Calculated properties

C40 TiSi2 (space group P6222)
functional: WC
electronic density of states near the Fermi level (within about 0.2 eV): 0.427 states/eV per atom

hexagonal CaBSi (space group P-6m2)
functional: r²SCAN+rVV10
electronic density of states near the Fermi level (within about 0.2 eV): 0.309 states/eV per atom
mean Fermi speed: 6.353 10⁵ m/s

tetragonal intermetallic CoNi4 (space group I4/m), (100) slab, 8.2-Å-thick slab
functional: HSE06 hybrid DFT
electronic density of states near the Fermi level (within about 0.2 eV): 0.218 states/eV per atom
spin polarization near the Fermi level: 11.99 %
highest spin moment of any atom: 2.285 Bohr magnetons

orthorhombic intermetallic Mg2InBi (space group Pmmn), (100) slab, 8.0-Å-thick slab
functional: DFT (PBEsol)
remark: doubtful
electronic density of states near the Fermi level (within about 0.2 eV): 0.405 states/eV per atom

tetragonal intermetallic Y4RuPt3 (space group P4/mmm), (110) slab, 4.8-Å-thick slab
functional: r2SCAN meta-GGA
electronic density of states near the Fermi level (within about 0.2 eV): 0.670 states/eV per atom

hexagonal intermetallic Ti6CuGa2 (space group P-62m), (10-10) slab, 6.3-Å-thick slab
functional: HSE06 hybrid DFT
electronic density of states near the Fermi level (within about 0.2 eV): 0.755 states/eV per atom

tetragonal intermetallic Ta2Ru (space group I4/mmm), (001) slab, 14.5-Å-thick slab
functional: DFT (PBEsol)
electronic density of states near the Fermi level (within about 0.2 eV): 1.164 states/eV per atom

tetragonal intermetallic Ti2TaNi (space group P4/mmm)
functional: SOGGA
remark: doubtful: it relaxed to a cell whose proportions differ from the given one's by over 8%
electronic density of states near the Fermi level (within about 0.2 eV): 0.952 states/eV per atom
mean Fermi speed: 3.075 10⁵ m/s